compound	space group	case	method	remark	classical electron capture barrier at charge -4 from the configuration coordinate diagram [eV]	Marcus-theory energy barrier to electron capture, initial charge -4 [eV]
monoclinic HfO2	P21/c	Re on Hf's site, net spin 1 μB at charge -4 and 0 μB at charge -5	HSE06 hybrid DFT	an unsure charge correction; such barriers missed their lab check, and real ones can be far lower	0.01	0.01